DFT results

Nb$_3$Te$_4$ (space group Pm$\bar{3}$m, #221) by GGA-PBEsol → net magnetic moment μ 0.00 Bohr magnetons per atom
Y2PtAs2 (space group P63mc) by r²SCAN → net magnetic moment μ 0.00 Bohr magnetons per atom
Ni$_5$Be$_3$Si$_4$ (space group R3m, #160) by r²SCAN → net magnetic moment μ 0.00 Bohr magnetons per atom
LiNiO2 (space group I41/amd) by r²SCAN+U → net magnetic moment μ 0.25 Bohr magnetons per atom
K$_5$InB$_6$O$_{12}$ (space group C2, #5) by r²SCAN → net magnetic moment μ 0.00 Bohr magnetons per atom
La$_4$In$_4$TeI (space group P$\bar{6}$m2, #187) by r²SCAN+rVV10 → net magnetic moment μ 0.00 Bohr magnetons per atom
Cs$_2$Sr$_2$W$_3$O$_{12}$ (space group C2, #5) by r²SCAN → net magnetic moment μ 0.00 Bohr magnetons per atom
Cu$_2$SiTe$_3$ (space group Cc, #9) by r²SCAN → net magnetic moment μ 0.00 Bohr magnetons per atom
Al$_3$BC$_3$ (space group P6$_3$cm, #185) by r²SCAN → net magnetic moment μ 0.00 Bohr magnetons per atom
Nb$_5$S (space group Amm2, #38) by GGA-PBE → net magnetic moment μ 0.00 Bohr magnetons per atom
SrMg6Si4 (space group R-3c) by r²SCAN → net magnetic moment μ 0.00 Bohr magnetons per atom
CaMgF$_4$ (space group Cmc2$_1$, #36) by r²SCAN → net magnetic moment μ 0.00 Bohr magnetons per atom
SrBiO$_2$I (space group I4mm, #107) by HSE → net magnetic moment μ 0.00 Bohr magnetons per atom
Li$_7$Mg$_4$N$_5$ (space group R3m, #160) by r²SCAN → net magnetic moment μ 0.00 Bohr magnetons per atom
SnCl3 (space group C2) by r²SCAN → net magnetic moment μ 0.00 Bohr magnetons per atom
AgICl$_2$ (space group C2/m, #12) by r²SCAN+D4 → net magnetic moment μ 0.00 Bohr magnetons per atom